Simulation summary

According to MACE-MPA-0 (machine-learned potential), NbNiO₄ [C2/m, no. 12] has a lowest ω_opt(Γ) (< 0 if imaginary) of 94.84 cm-1.